{"compound": "In5P3As2 (100)", "space_group": "#119", "system": "6.3 Å film", "method": "PBE+D3(BJ)", "EA [eV]": 4.63}
{"compound": "Ta (110)", "space_group": "#229", "system": "9.3 Å film", "method": "DFT-PBEsol", "average nearest-neighbor distance ⟨dNN⟩ [angstrom]": 2.757, "film thickness (nucleus to nucleus) [angstrom]": 6.757, "shortest interatomic distance [angstrom]": 2.757}
{"compound": "AuCuSn2", "space_group": "P-3m1", "system": "(11-20) surface, 6.5 Å film", "method": "DFT (LDA)", "remark": "doubtful: it includes the strain energy of another functional's geometry", "γ_surf [J m-2]": 1.14}
{"compound": "YAu4Ag", "space_group": "#216", "system": "neutral antisite Y on the Au sublattice, 24-atom cell, from the pure elements", "method": "DFT-PBE", "remark": "doubtful: it includes the strain energy of another functional's geometry", "E_form [eV]": -0.33}
{"compound": "AlNO4 (100)", "space_group": "#4", "system": "7.8 Å film", "method": "DFT-PBEsol", "average nearest-neighbor distance ⟨dNN⟩ [angstrom]": 1.413, "film thickness (nucleus to nucleus) [angstrom]": 6.442, "shortest interatomic distance [angstrom]": 1.239}
{"compound": "NbMoAs2", "space_group": "#164", "system": "neutral antisite As on the Nb sublattice (site 1 of 2), 32-atom cell", "method": "DFT-PBEsol", "DOS within ~0.4 eV of EF [states/eV per atom]": 0.468}
{"compound": "InTe (001)", "space_group": "#225", "system": "12.6 Å film", "method": "PET-OMAD-S (machine-learned potential)", "γ_surf [J m-2]": 0.19}
{"compound": "W2Se3S", "space_group": "#8", "method": "PBE+D3(BJ)", "computed minimum direct band gap [eV]": 1.337}
{"compound": "NiAl3 (010)", "space_group": "#12", "system": "4.2 Å film", "method": "DFT-r2SCAN", "remark": "doubtful: the average over energy may be far from the value at the Fermi level itself, and can even change the other way", "DOS within ~0.2 eV of EF [states/eV per atom]": 0.446}
{"compound": "C40 WSi2 (0001)", "system": "8.9 Å film", "method": "rVV10", "remark": "doubtful: it includes the strain energy of another functional's geometry", "γ_surf [J m-2]": 2.07}
{"compound": "monoclinic AlGaO3 (100)", "space_group": "#12", "system": "15.7 Å film", "method": "DFT-PBE", "EA [eV]": 4.22}
{"compound": "Ga2SeS", "space_group": "#156", "system": "freestanding sheet, 4 layers", "method": "RPBE+D3", "ionization energy [eV]": 5.26}